* HfSi2 (Cmcm), substrate-free layer, 3.89 nm thick, parallel to the (010) plane, 26 atomic layers, both faces Si-terminated and cut 2.10 Å above the next Hf layer: r2SCAN meta-GGA DOS at EF 0.240 states/(eV atom)
* Si vacancy near the Si3N4/Si(111) interface, 1.7 Å into the Si from interface 1, at a site bonded to 4 Si, Fermi level at the VBM of Si, against Si: r2SCAN meta-GGA (remark: one site in one model; not checked against measurements) ΔEf, charge state -1 3.88 eV, ΔEf, charge state -2 4.83 eV
* dissociative step O2* → 2 O* on the Ru(10-15) slab precovered to 1.2 dmbd nm⁻², 1.69 nm² cell, dmbd: 2,3-dimethylbutadiene: rev-vdW-DF2 (remark: this method missed its lab check on clean surfaces' barriers; any barrier to entering the layer is left out) ETS relative to the gas-phase reactant -2.89 eV
* ordered In0.5Ga0.5As, arsenic recoil atom, CuAu-ordered zinc blende structure, bonded to 2 Ga and 2 In, 144-atom cell at 0 K, kicked along [0.53 -1 -0.79], 57° from pointing at a bonded neighbour, on a line that passes 1.5 Å from the In atom 4.7 Å ahead: r2SCAN molecular dynamics (remark: not checked against measurements; from the kinematics of one head-on collision with a free atom) threshold Xe ion energy for any lasting displacement damage 12.3 eV, E_min of electrons to transfer Ed (any surviving defect) 301 keV
* surface reaction Si2H6(ads) → 2 SiH3(ads) on Si-terminated tetragonal WSi2(112) with 18.5 W per nm² coadsorbed, 1.24 nm² cell: harmonic transition-state theory on optB88-vdW//rev-vdW-DF2 (remark: the same calculation in rev-vdW-DF2 missed its lab check on clean surfaces' barriers; an adsorbed state may be short-lived; the layer is metastable; only an estimate, as no saddle converged; may be too fast, as any rise to the separated fragments isn't counted; a reactant or product has no intact minimum) common logarithm of the rate constant of the back reaction in s⁻¹ per site, at 300 °C and unit coverages -1.5
* otherwise unpassivated AlN(10-10) surface, reaction GeH4(g) + NH2* → NH(GeH3)* + H2(g) (exchange with a surface group; the molecule's Ge atom gives one of its own H atoms to the leaving group, and takes the surface's) at a surface Al atom, a neighbouring N bears H, 1.23 nm² cell: transition-state theory on r2SCAN+rVV10 (remark: not checked against measurements; a lower path may exist; the reference surface relaxed to a lower form; the surface rearranged as it relaxed) log rate (base 10, s⁻¹ per free site) with the gas at 1 Torr as the initial state, at 1100 °C -3.4, log rate (base 10, s⁻¹ per free site) with the gas at 1 Torr as the initial state, at 1350 °C -2.0, log rate (base 10, s⁻¹ per free site) with the gas at 1 Torr as the initial state, at 1600 °C -0.9, base-10 logarithm of the rate constant (s⁻¹) at 1100 °C, with an intermediate as the initial state 2.8, base-10 logarithm of the rate constant (s⁻¹) at 1350 °C, with an intermediate as the initial state 4.6, base-10 logarithm of the rate constant (s⁻¹) at 1600 °C, with an intermediate as the initial state 6.0
* monoclinic HfO2 (P21/c), Ca on Hf's site next to Ta on Hf's site, in its lowest form at each charge: r2SCAN meta-GGA (remark: the pair may not be bound; the supercell may bias an open shell's anisotropy; not checked against measurements) formation energy shift per percent of tensile biaxial (001) strain, q = -3, at EF = EV -234 meV/%, strain derivative of the defect formation energy under uniaxial tension along [100], charge state -3, Fermi level at the VBM -187 meV/%
* ZnTe (F-43m), vacancy of Zn, net spin 1 μB at charge -1 and 0 μB at charge -2: HSE06 hybrid DFT (remark: from an extrapolated curve; such values missed their lab check) structural relaxation energy of the q = -1 state from the atomic positions of the q = -2 state 0.11 eV, Huang–Rhys factor in charge state -1, starting from the geometry of charge state -2 10
* O-site C with added H close to the a-HfO2/a-InGaZnO4 interface, 6.7 Å into the amorphous InGaZnO4 from interface 1: HSE06 hybrid DFT (remark: one site in one model; the passivant doesn't stay bonded at the defect; this method missed its lab check) isotropic C-13 hyperfine coupling of the atom with the most spin at charge state +2 49.1 MHz
* intermediate in the aqueous cleavage of the Si-H bond of Si(OH)3-H by HF with H3O⁺, 3 further explicit waters, etchant at 1 mol/L, its parts already together, associative path; at this point: adduct: ωB97M-V/SMD//B3LYP-D4 WBI(Si–H_leaving) 0.82, IAO partial charge of the central Si 1.69 e, charge of the departing H atom in the intrinsic atomic orbital basis -0.25 e, Wiberg bond order of the new Si–F bond 0.47
* the aqueous reaction HF + Mo(O)2(OH)(NHMo(O)2(OH)) → Mo(O)2(OH)(NH2) + Mo(O)2F(OH), undissociated molecules at 1 mol/L in pure water, no explicit solvent: LC-ωPBE-D3(BJ)/SMD//B3LYP-D4 (remark: checked against only a few measurements; the continuum hydrates HF too weakly) free energy of reaction ΔGr (T = 25 °C) -84.7 kJ/mol
* alpha-cristobalite SiO2 (101) surface carrying 4.9 × 10¹⁴ single silanols/cm², band of the C-C stretch of CH2 bonded to two C (mixed with the bend of CH bonded to two C and Ir; the 4th highest in wavenumber of 4 such; one mode per cell) at the reacting site after the step O-H* + Ir(EtCp)(cod) → O-Ir(cod)* + EtCpH (cod = 1,5-cyclooctadiene), 1.6 nm² cell: r2SCAN+rVV10 (remark: such values missed their lab check in r2SCAN+rVV10; the product may have lower forms) wave number (harmonic) 794 1/cm
* clean GaN(10-10) surface, surface Ga atom (bonded to 3 N, and to F of the adsorbate; 0.2 Å above the adsorbate-free surface's top heavy atom; one of 3 alike) beside reacted NF3 (split into N2 (with N from the slab, on Ga) and 3 × F (on Ga)), coverage 1.01 per nm²: HSE06 ΔSCF on r2SCAN+rVV10 geometries (remark: its lab check passed, but had no case like this; other products may be lower) gallium 2p3/2 core-electron binding energy shift (ΔCEBE) from the same level in the substrate 0.91 eV
* a single V adatom on Ir(111): r2SCAN+rVV10 (remark: this method missed its lab check on barriers) lowest hopping diffusion barrier 0.511 eV
* gas-phase ligand exchange MoO2(acac)2 + SiH2I2 → MoO2(acac)I + SiH2IOC(CH3)(CHC(CH3)(O)), acac: acetylacetonate: transition-state theory with Eckart tunneling on ωB97M-V//ωB97X-D3(BJ) (remark: not checked against measurements; a far lower saddle may exist) log10(k∞/k_coll) at 100 °C -11.3, log10(k∞/k_coll) at 200 °C -10.5, log10(k∞/k_coll) at 300 °C -9.9, log10(k∞/k_coll) at 400 °C -9.5
* SnS-type monolayer of PbGeTe2 (Ge and Te above, Pb and Te below), uniform polarization reversal at fixed lattice, s is the path length over all atoms: r2SCAN+rVV10 (remark: not checked against measurements) metal-atom polar displacement along the armchair axis (s = 0.81 Å) -0.23 Å, metal-atom polar displacement along the armchair axis (s = 0.93 Å) -0.29 Å, metal-atom polar displacement along the armchair axis (s = 1.03 Å) -0.33 Å
* the reaction Si2Cl6* → SiCl2SiCl3* + Cl* on Si-terminated NbSi2(10-12) precovered with 5.2 Br per nm², 1.53 nm² cell: r2SCAN+rVV10//rev-vdW-DF2 (remark: the same calculation in rev-vdW-DF2 missed its lab check on clean surfaces' barriers; DFT didn't follow the whole path) ETS relative to the gas-phase reactant 0.51 eV
* W(110)/a-Al2O3/W(110) (+6.2 O/nm²), Al atom (bonded to 4 O at 1.75 to 1.88 Å and 1 H at 1.80 Å; bonded to the added H; 2.8 Å into the amorphous Al2O3 from the electrode's outer plane) at H on O's site (1.5 Å into the amorphous Al2O3 from the electrode's outer plane) in a stack: LAK ΔSCF on r2SCAN geometries (remark: atoms' shifts narrowly missed their lab check; one small model of the interface; the stack has a lower, rebuilt form; includes a wider rearrangement of the stack; atoms move off their sites; the frozen core made Al's shifts 12% off in test molecules) EB(Al 2p, with defect) − EB(Al 2p, same atom without defect) -0.28 eV
* Y substituting for Hf at the 180° domain wall on (010) in ferroelectric orthorhombic (Pca2_1) HfO2, with the tetragonal pattern kept and the polar layers in register, at +1% biaxial strain across the polar axis, charge -1, defect at (0, 0, 0) of the non-polar parent's cell, one defect per 53 Å² of wall, wall moving with oxygen staying in its cation tetrahedron: HSE06 on r2SCAN+rVV10 geometries (remark: not checked against measurements; uncorrected for its images' field, which can attract the wall) Ea for the wall step through the defect, easier direction 0.163 eV, harder-direction activation barrier for a domain-wall step across the defect 0.235 eV, overall DW propagation barrier across the defect site (easier direction) 0.373 eV, overall energy barrier for the domain wall to pass the defect, harder direction 0.401 eV
* isolated Fe adatom on the 4H SiC(0001) surface in which each top Si atom carries a single H: DFT (PBEsol) (remark: the same calculation in r2SCAN+rVV10 missed its lab check on metal adatoms) adsorption energy referenced to the isolated gas-phase atom (negative if bound) -2.998 eV
* bare (110)-oriented W, band of the C-O stretch of CO bonded to Mo (the 2nd highest in wavenumber of 3 such; one mode per cell) at the reacting site after the step Mo(CO)6 → Mo(CO)5* + CO*, 1.1 nm² cell: rev-vdW-DF2 (remark: not checked against measurements; the product may have lower forms) IIR per cell (E ⊥ surface) 0.3 km/mol
* Cu (Fm-3m), cleavage along a (111) plane doped with Sn at Cu sites, 2.01 Sn per nm² or 1 per 9 primitive cells of the plane, neutral cell, cut between atomic planes 2.06 Å apart: RPBE on rescaled r2SCAN geometries (remark: not checked against measurements) relaxed W_sep (total for the two surfaces) 1.861 J m⁻²
* calcium- and hafnium-codoped wurtzite Al0.75Sc0.25N, with 4.17% and 4.17% of cation sites occupied, respectively, stress-free, one quasi-random Al32Sc12Hf2Ca2N48 cell, uniform polarization reversal through the layered hexagonal structure: r2SCAN meta-GGA (remark: the same calculation in r2SCAN+rVV10 missed its lab check; real films switch at far lower fields) ideal coercive field from the steepest point of the switching energy profile, forward 15.8 MV/cm, intrinsic coercive field from the maximum slope of the switching path, backward 13.6 MV/cm
* InP (space group F-43m) doped with 6.1×10²⁰ cm⁻³ Pb occupying 3.12% of the In sublattice, periodic array of neutral dopants, at the undoped r2SCAN+rVV10 lattice, no spin-orbit coupling: r2SCAN meta-GGA (remark: not checked against measurements; its carriers are neither clearly free nor bound) change in VBM energy due to doping, with the host atom cores as reference -0.007 eV, remaining spectral weight at the top of the valence band 99 %, lead character of the valence band edge 0.7 %, VBM spin splitting (minority − majority) 0.020 eV
* Cl-terminated Si(111) (one Cl per surface Si atom), one impact of a neutral 25 eV Ar atom, incident along the normal, aimed at a point 0.1 Å from the highest Si atom, on a line that passes 0.10 Å from Cl 2.1 Å above the top and 0.10 Å from Si at the top, slab at 0 K, depths below the host's highest atom, negative above it: r2SCAN molecular dynamics (remark: one trajectory, not a mean) E_kin,slab(t = 1.2 fs) 0.00 eV, E_kin,slab(t = 7.1 fs) 0.00 eV, E_kin,slab(t = 13 fs) 0.01 eV, E_kin,slab(t = 19.3 fs) 0.61 eV, E_kin,slab(t = 24.1 fs) 4.54 eV, E_kin,slab(t = 39.1 fs) 19.24 eV
* a Ga vacancy with added 3 H near the interface of pseudomorphic Al0.25Ga0.75N on GaN(0001), 4.2 Å into the Al0.25Ga0.75N from interface 1, the Ga face, (0001), of GaN against Al0.25Ga0.75N: HSE06 hybrid DFT (remark: one site in one model; not checked against measurements) energy change upon passivation, with atoms supplied by or released as H2 molecules and the Fermi energy at the center of the GaN bandgap (negative when exothermic) -7.18 eV
* amorphous indium gallium zinc oxide with an atomic ratio of In:Ga:Zn = 3:1:1, Zn atom (bonded to 4 O; to 5 O without the defect; 2.47 Å from the defect) at an O vacancy holding one H (charge -1; as H on metal; the missing O was bonded to 2 In and 2 Zn; nearest metals Zn at 1.7 Å, Zn at 1.9 Å, In at 2.4 Å, Zn at 2.5 Å and Ga at 3.2 Å): r2SCAN meta-GGA (remark: such values missed their lab check; a learned potential made the glass; it may ionize in a larger cell; metals trap two of the electrons, and in HSE06 such forms are almost never as stable as charge +1; includes a lasting rearrangement of the glass) ⁶⁷Zn quadrupole coupling constant (C_Q) 8.9 MHz, quadrupole asymmetry parameter η 0.86
* one additional O atom incorporated in an amorphous Ru50Ti50 matrix, mean over cells, most stable site half filled in equilibrium with ideal triplet O2 gas: r2SCAN meta-GGA (remark: not checked against measurements; a learned potential made the glass) common logarithm of the gas pressure p (bar) at 25 °C -140.1, common logarithm of the gas pressure p (bar) at 100 °C -110.1, common logarithm of the gas pressure p (bar) at 400 °C -56.9
* alpha-Ge, Ti interstitial defect (Ti_i), at the measured lattice, charge +2, spin 1, about C3v symmetry: PBEsol on HSE06 geometries total net spin on germanium atoms 0.78 electrons, total net spin on titanium atoms 1.22 electrons
* boron interstitial near the heterointerface of an amorphous Al2O3 film on amorphous InGaZn4O7, 1.2 Å into the amorphous InGaZn4O7 from interface 1, bonded to 3 O at charge +3, bonded to 3 O at charge +1, Fermi level at the VBM of amorphous InGaZn4O7, against α-rhombohedral B: r2SCAN meta-GGA (remark: one site in one model; includes a wider rearrangement of the stack; not converged with the cell's size; not checked against measurements) ΔEf, charge state +1 -1.60 eV
* HfSSe (Se-Hf-S from the bottom) on GaSe bilayer in AbbA BaC stacking, sites lettered from the bottom, anions in capitals, strained to a common lattice: optB86b-vdW (remark: not checked against measurements) electrostatic potential jump from the vacuum below to the vacuum above 26.3 mV, wavenumber of the rigid-layer shear mode 11.2 1/cm, rigid-layer compressional mode frequency 26.6 1/cm
* ordered Hf0.5Zr0.5O2 (Pc), vacancy–Y defect pair (V_O–Y_Zr), polar orthorhombic phase, Hf and Zr in alternate (001) planes, charge 0, spin 1/2, on the O site with 1 Hf and 2 Zr at a mean 2.11 Å, about C1 symmetry, nucleus: Zr with 6 O at 2.01 to 2.25 Å, 3.59 Å from the atom with the most spin: HSE06 hybrid DFT (remark: the isotropic part is numerically unsure by about 3 MHz; the isotropic part lacks core polarization) isotropic component of the ⁹¹Zr hyperfine tensor -40.1 MHz